AlMnO8W2 [Pc, #7] by HSE06 => calculated direct gap Eg^dir 1.49 eV